DFT results

Compound & Symmetry & Case & Functional & Remark & Result \\
\hline
rhombohedral intermetallic BaLa2Pt & R3m & - & BLYP & - & density of electronic states g(E) within roughly 0.2 eV on either side of the Fermi level 1.447 states/eV per atom; Fermi-surface average of vF 1.758 10⁵ m/s \\
trigonal Cr2ZrSiC4 & P3m1 & lattice fixed to that of TiCr2SiC4 & AM05 & doubtful: the average over energy may be far from the value at the Fermi level itself, and can even change the other way & density of electronic states g(E) within roughly 0.2 eV on either side of the Fermi level 0.504 states/eV per atom \\
rhombohedral intermetallic NbMoCuAl3 & R3m & - & GGA-PBEsol & - & density of electronic states g(E) within roughly 0.2 eV on either side of the Fermi level 0.315 states/eV per atom; polycrystalline shear modulus in the Voigt-Reuss-Hill approximation 120.1 GPa; polycrystalline Young's modulus (Hill) 291.9 GPa; C11 320.4 GPa; C12 84.45 GPa; C13 89.72 GPa \\
cubic intermetallic TiOs2Pb & Fm-3m & - & r2SCAN meta-GGA & - & density of electronic states g(E) within roughly 0.2 eV on either side of the Fermi level 0.253 states/eV per atom; Fermi-surface average of vF 1.653 10⁵ m/s \\
beta-Cu3Ti & - & uniaxially strained by -1% along [100] & r2SCAN meta-GGA & - & density of electronic states g(E) within roughly 0.2 eV on either side of the Fermi level 0.613 states/eV per atom; elastic strain energy 0.955 meV per atom; applied uniaxial stress (σ > 0 for tension) -2.507 GPa \\
orthorhombic intermetallic MgNiZn & Imma & lattice fixed to that of MgIrZn & r2SCAN meta-GGA & - & density of electronic states g(E) within roughly 0.2 eV on either side of the Fermi level 0.418 states/eV per atom; unscreened plasma energy averaged over polarisation directions 5.072 eV; (ρλ)_avg over directions 12.49 10⁻¹⁶ Ω m² \\
tetragonal intermetallic BaCa3Zn2 & P4mm & - & r2SCAN meta-GGA & doubtful & density of electronic states g(E) within roughly 0.2 eV on either side of the Fermi level 0.844 states/eV per atom \\
hexagonal intermetallic NbRuPd & P6_3/mmc & - & GGA-PBEsol & - & density of electronic states g(E) within roughly 0.2 eV on either side of the Fermi level 0.705 states/eV per atom; polycrystalline shear modulus in the Voigt-Reuss-Hill approximation 87.94 GPa; polycrystalline Young's modulus (Hill) 236.3 GPa; C11 396.3 GPa; C12 245.1 GPa; C13 131.3 GPa \\
hexagonal intermetallic TiNiGa & P-62m & (10-10)-plane biaxial strain: +0.5% & r2SCAN meta-GGA & - & density of electronic states g(E) within roughly 0.2 eV on either side of the Fermi level 0.587 states/eV per atom; elastic strain energy 0.621 meV per atom; mean in-plane stress (negative in compression) 1.306 GPa \\
tetragonal Zn2SrGeP & I4mm & - & r2SCAN meta-GGA & - & density of electronic states g(E) within roughly 0.2 eV on either side of the Fermi level 0.185 states/eV per atom; unscreened plasma energy averaged over polarisation directions 4.131 eV; ωp (basal plane) 5.010 eV; Drude plasma energy ħω_p along the c axis 0.999 eV; (ρλ)_avg over directions 27.29 10⁻¹⁶ Ω m²; product of resistivity and electron mean free path in the ab plane 18.90 10⁻¹⁶ Ω m² \\
orthorhombic Ti4N3O & Cmmm & - & HSE06 hybrid DFT & - & density of electronic states g(E) within roughly 0.2 eV on either side of the Fermi level 0.285 states/eV per atom \\
tetragonal intermetallic PdCu2Ga & P4/mmm & - & SCAN & - & density of electronic states g(E) within roughly 0.2 eV on either side of the Fermi level 0.416 states/eV per atom; Fermi-surface average of vF 6.751 10⁵ m/s \\
Co2MnNiB2 & Fmm2 & - & r2SCAN meta-GGA & - & density of electronic states g(E) within roughly 0.2 eV on either side of the Fermi level 0.292 states/eV per atom; DOS spin polarization near EF -26.05 %; largest on-site spin moment 3.179 μB \\
LaTaPO & P4/nmm & - & HSE03+SOC & - & density of electronic states g(E) within roughly 0.2 eV on either side of the Fermi level 0.337 states/eV per atom \\
tetragonal intermetallic HfRh2Cu & P4/mmm & - & HSE06 hybrid DFT & - & density of electronic states g(E) within roughly 0.2 eV on either side of the Fermi level 0.445 states/eV per atom; Fermi-surface average of vF 5.003 10⁵ m/s; polycrystalline shear modulus in the Voigt-Reuss-Hill approximation 92.29 GPa; polycrystalline Young's modulus (Hill) 240.5 GPa; C11 294.2 GPa; C12 139.5 GPa \\
tetragonal palladium nickel germanide PdNiGe & P4/nmm & (110)-plane biaxial strain: +1.5% & GGA-PBEsol & - & density of electronic states g(E) within roughly 0.2 eV on either side of the Fermi level 0.185 states/eV per atom; elastic strain energy 6.062 meV per atom; mean in-plane stress (negative in compression) 4.734 GPa \\
trigonal intermetallic Al3Ru2 & P-3m1 & - & HSE06 hybrid DFT & - & density of electronic states g(E) within roughly 0.2 eV on either side of the Fermi level 0.217 states/eV per atom \\
tetragonal intermetallic ZrGaAl2 & I4/mmm & - & SCAN & - & density of electronic states g(E) within roughly 0.2 eV on either side of the Fermi level 0.295 states/eV per atom; Fermi-surface average of vF 7.099 10⁵ m/s \\
TiVNb2N2 & Imm2 & on the lattice of TiVMo2N2 & r2SCAN+SOC & - & density of electronic states g(E) within roughly 0.2 eV on either side of the Fermi level 0.679 states/eV per atom \\
tetragonal intermetallic Ti2InGa & P4/mmm & lattice fixed to that of Ti2InAl & rVV10 & - & density of electronic states g(E) within roughly 0.2 eV on either side of the Fermi level 0.769 states/eV per atom; Fermi-surface average of vF 3.231 10⁵ m/s \\
BaCaZn2Si2 & P-3m1 & on the lattice of BaCaZn2Ge2 & GGA-PBEsol & - & density of electronic states g(E) within roughly 0.2 eV on either side of the Fermi level 0.200 states/eV per atom \\
Zr6AuSn & Pm-3 & - & DFT-LDA & - & density of electronic states g(E) within roughly 0.2 eV on either side of the Fermi level 0.521 states/eV per atom \\
orthorhombic intermetallic TiNbCo4Al2 & Pmm2 & - & DFT-LDA & doubtful: the average over energy may be far from the value at the Fermi level itself, and can even change the other way & density of electronic states g(E) within roughly 0.2 eV on either side of the Fermi level 0.987 states/eV per atom \\
orthorhombic barium copper sulfide Ba2Cu3S5 & Cmmm & +3% biaxial strain in (001), no Poisson relaxation & WC & - & density of electronic states g(E) within roughly 0.2 eV on either side of the Fermi level 0.462 states/eV per atom; elastic strain energy 23.77 meV per atom; mean in-plane stress (negative in compression) 5.003 GPa \\
orthorhombic intermetallic TaRh2 & Cmmm & (001)-plane biaxial strain: -0.8% & GGA-PBEsol & - & density of electronic states g(E) within roughly 0.2 eV on either side of the Fermi level 0.505 states/eV per atom; elastic strain energy 2.437 meV per atom; mean in-plane stress (negative in compression) -3.347 GPa \\
monoclinic hafnium tin selenide HfSnSe4 & P2/m & lattice fixed to that of HfTiSe4 & r2SCAN+D3(BJ) & - & density of electronic states g(E) within roughly 0.2 eV on either side of the Fermi level 0.137 states/eV per atom \\
cubic intermetallic BaAl & Pm-3m & - & DFT-LDA & - & density of electronic states g(E) within roughly 0.2 eV on either side of the Fermi level 0.953 states/eV per atom; Fermi-surface average of vF 4.181 10⁵ m/s \\
rhombohedral In2PbS2Te2 & R3m & - & r2SCAN+rVV10 & - & density of electronic states g(E) within roughly 0.2 eV on either side of the Fermi level 0.294 states/eV per atom \\
orthorhombic Nb2CSi & Pmm2 & - & GGA-PBEsol & - & density of electronic states g(E) within roughly 0.2 eV on either side of the Fermi level 0.623 states/eV per atom; Fermi-surface average of vF 2.608 10⁵ m/s; polycrystalline shear modulus in the Voigt-Reuss-Hill approximation 59.83 GPa; polycrystalline Young's modulus (Hill) 162.6 GPa; unscreened plasma energy averaged over polarisation directions 3.131 eV; (ρλ)_avg over directions 18.11 10⁻¹⁶ Ω m² \\
cubic radium lanthanum molybdenum oxide Ra2LaMoO6 & Fm-3m & - & PBEsol+SOC & - & density of electronic states g(E) within roughly 0.2 eV on either side of the Fermi level 0.375 states/eV per atom \\
monoclinic tin telluride Sn5Te & C2/m & - & SOGGA & - & density of electronic states g(E) within roughly 0.2 eV on either side of the Fermi level 0.491 states/eV per atom \\
Hf2SiAs3 & P-4m2 & - & SCAN & - & density of electronic states g(E) within roughly 0.2 eV on either side of the Fermi level 0.279 states/eV per atom \\